Calculated properties

YMg2Ga4 (C2/c, no. 15) | r2SCAN | reflectance (450 nm): 59 % | reflectance (550 nm): 56 % | reflectance (633 nm): 56 % | reflectance (650 nm): 56 %
MnCoGe (P4/nmm, no. 129) | r2SCAN | unscreened plasma energy of free electrons: 2.64 eV | least unscreened plasma energy over polarisations: 1.32 eV | lowest plasmon: 17.47 eV | sunlight absorbed by an opaque piece: 45 % | daylight through a 10 nm film: 21 % | width of hyperbolic range: 0.00 eV
La5NiGe2 (Pbam, no. 55) | r2SCAN | electrons per atom (filled shells, La 5d): 2.2 | band centre from the Fermi level (filled shells, La 5d): -1.55 eV | electrons per atom (filled shells, La 4f): 0.1 | band centre from the Fermi level (filled shells, La 4f): -1.29 eV | electrons per atom (filled shells, Ni 3d): 8.8 | band centre from the Fermi level (filled shells, Ni 3d): -2.23 eV
Ca2PdZn3Ge4 (P-4m2, no. 115) | r2SCAN | interband ε2 (0.5 eV): 65 | interband ε2 (0.75 eV): 32 | interband ε2 (1 eV): 34 | interband ε2 (1.25 eV): 23 | interband ε2 (1.5 eV): 12 | interband ε2 (2 eV): 14
C13H12N2O2 (P-1, no. 2) | r2SCAN+rVV10 | computed band gap: 2.5 eV
Nd6TcO12 (R-3, no. 148) | r2SCAN | effective density of valence states at 300 K: 1.1e+21 per cm³ | distance to the next valence band of its spin: 0.97 eV | distance to the valence top of the other spin: 1.03 eV
Sc2VPt9 (P4/mmm) | r2SCAN | plasma frequency: 3.88 eV | rms Fermi velocity: 3.69 ×10⁵ m/s | resistivity times mean free path: 13.8 ×10⁻¹⁶ Ω m² | lowest plasma frequency: 3.23 eV | highest plasma frequency: 4.17 eV | resistivity times mean free path along best axis: 12.0 ×10⁻¹⁶ Ω m²
Sr2Ir4GaSi3 (P-4m2, no. 115) | r2SCAN | reflectance (450 nm): 49 % | reflectance (550 nm): 50 % | reflectance (633 nm): 56 % | reflectance (650 nm): 56 %